Simulation summary

a regular Si-Si bond with added N near the interface of SiO2 on Si(001) (model 3), 1.6 Å into the Si from interface 1 / HISS (remark: one site in one model; one charge is only metastable; the defect moves or rebonds away from this site; its rebonding leaves an atom further out short of a bond; the same calculation in HSE06 missed its lab check) / Et − Ev (+1/0), Si: 1.58 eV
missing Si atom close to the Si₄O₅N₂/Si(001) heterointerface, 3.4 Å deep on the Si side of interface 1, 4 Si bonds at the site / DFT-HSE06 (remark: one site in one model; a nearby site is lower; a lower state of another sort isn't counted; not converged with the cell's size; this method missed its lab check) / Et − Ev (-1/-2), Si: 1.13 eV / (-1/-2) charge transition level below the CBM of Si: 0.00 eV / -1/-2 trap level above the valence band edge of amorphous Si₄O₅N₂: 3.63 eV / depth of the (-1/-2) defect level below the conduction band edge of amorphous Si₄O₅N₂: 2.37 eV